Crystal; Space group; Case; Theory; Result; experimental value
monocalcium aluminate; P2_1/m; temperature: 300; Boltzmann equation in PET-MAD, on a structure that the potential relaxed and DFT didn't; "wave-like tunneling fraction of κ_L at 300 K from the Boltzmann transport equation with a machine learning potential 4.09 %; four-phonon scattering fraction for heat-carrying phonons at 300 K (BTE, MLIP) 3.0 %; thermal-conductivity-weighted median phonon mean free path at 300 K from the BTE with a machine-learning interatomic potential 27.0 nm; lattice thermal conductivity κ_a at 300 K (Boltzmann transport, ML potential) 18.91 W/m·K; κ_ph,b (300 K, MLIP + BTE) 13.72 W/m·K; c-axis κ_lat at 300 K from Boltzmann transport with a machine-learned force field 9.32 W/m·K"; -
ZrMoGe; Pnma; -; r²SCAN; heat of formation -0.65 eV/atom; -
OsPt4; R-3m; -; optB86b-vdW; "density 21.35 g cm⁻³; energy above the lowest-energy combination of other phases 37 meV/atom; total DOS at the Fermi energy 1.30 per eV per atom"; -
K4TeO5; I4; -; TASK; calculated energy difference ΔE_g between the smallest direct and fundamental band gaps in TASK 0.04 eV; -
AgAsS; Pca2_1; -; r²SCAN+D4; "modulus of rigidity (G) 16 GPa; modulus of elasticity in tension 44 GPa"; -
calcium scandate; Pmmn; -; r²SCAN; K_0 121 GPa; -
Y2Mo2Si2C; C2/m; -; r²SCAN; magnetization M 0.00 μB per atom; -
Ti2TcIn; P4/mmm; -; r²SCAN; magnetization M 0.00 μB per atom; -
Li3CaGa2; Cmcm; -; r²SCAN; cell volume per atom 19.6 Å³ per atom; -
reidite-type hafnium silicate; -; -; r²SCAN; "density 7.71 g cm⁻³; energy above the lowest-energy combination of other phases 71 meV/atom; cohesive energy 7.11 eV/atom"; density = 7.76 g/cm³ (scheelite type)
stannite-type Cu2HgSnTe4; -; -; r²SCAN+rVV10; "width of the hyperbolic energy window 0.00 eV; C* (CIE L*C*h) 2; L* colour parameter 65; a* 1; b* -2; planar-surface α_s 63 %"; -
CaCoF6; R-3; -; Boltzmann equation in r²SCAN+U+rVV10; "relative contribution of phonon coherences to the lattice thermal conductivity at 300 K (BTE, r2SCAN+U) 23.74 %; mean relative phonon linewidth at 300 K (BTE, r2SCAN+U) 6.76 %"; -